1. Nb6VW2 (C2/m, #12): r2SCAN resistivity times mean free path along worst axis 8.68 ×10⁻¹⁶ Ω m²
2. Pu5Pt3 (P63/mcm, #193): r2SCAN states at Fermi level with spin-orbit coupling 1.45 per eV per atom